Simulation summary

compound & space group & theory & result \\
\hline
ordered Pd$_{2}$Sn$_{0.5}$Si$_{0.5}$ & Pnma, orthorhombic & r2SCAN & mean Bader basin volume (Pd) 16.8 Å³; mean Bader basin volume (Sn) 16.8 Å³; mean Bader basin volume (Si) 10.2 Å³ \\
ScPuBr4 & P-1 & r2SCAN+rVV10 & mean Bader basin volume (Sc) 13.4 Å³; mean Bader basin volume (Pu) 23.4 Å³; mean Bader basin volume (Br) 35.5 Å³ \\
BaZnGeO4 & P63 & r2SCAN & mean Bader basin volume (Ba) 25.4 Å³; mean Bader basin volume (Zn) 11.3 Å³; mean Bader basin volume (Ge) 8.1 Å³; mean Bader basin volume (O) 16.5 Å³ \\
TlCuPuS3 & Cmcm & r2SCAN & mean Bader basin volume (Tl) 30.0 Å³; mean Bader basin volume (Cu) 13.0 Å³; mean Bader basin volume (Pu) 18.6 Å³; mean Bader basin volume (S) 27.2 Å³ \\
Sr$_{2}$ZnRuO$_{6}$ & P2$_{1}$/c, monoclinic & r2SCAN & mean Bader basin volume (Sr) 15.6 Å³; mean Bader basin volume (Zn) 8.1 Å³; mean Bader basin volume (Ru) 9.1 Å³; mean Bader basin volume (O) 12.3 Å³ \\
BaRh$_{4}$B$_{4}$ & P4$_{2}$/n, tetragonal & r2SCAN & mean Bader basin volume (Ba) 21.5 Å³; mean Bader basin volume (Rh) 15.9 Å³; mean Bader basin volume (B) 8.4 Å³ \\
RuSi$_{2}$ & Cmce, orthorhombic & r2SCAN & mean Bader basin volume (Ru) 17.4 Å³; mean Bader basin volume (Si) 12.2 Å³ \\
TiFeP & P-62m, hexagonal & r2SCAN & mean Bader basin volume (Ti) 9.3 Å³; mean Bader basin volume (Fe) 11.6 Å³; mean Bader basin volume (P) 16.7 Å³ \\
NaSmP$_{4}$O$_{12}$ & P2$_{1}$/c, monoclinic & r2SCAN & mean Bader basin volume (Na) 9.0 Å³; mean Bader basin volume (Sm) 15.0 Å³; mean Bader basin volume (P) 2.8 Å³; mean Bader basin volume (O) 16.0 Å³ \\
LaInGaSn & Pmmm & r2SCAN & mean Bader basin volume (La) 22.9 Å³; mean Bader basin volume (In) 26.0 Å³; mean Bader basin volume (Ga) 23.9 Å³; mean Bader basin volume (Sn) 29.6 Å³ \\
PrErS3 & P21/m & r2SCAN & mean Bader basin volume (Pr) 19.3 Å³; mean Bader basin volume (Er) 14.8 Å³; mean Bader basin volume (S) 27.3 Å³ \\
Fr$_{2}$Ag$_{2}$HfSe$_{4}$ & C222, orthorhombic & r2SCAN+rVV10 & mean Bader basin volume (Fr) 41.2 Å³; mean Bader basin volume (Ag) 23.3 Å³; mean Bader basin volume (Hf) 14.9 Å³; mean Bader basin volume (Se) 35.8 Å³ \\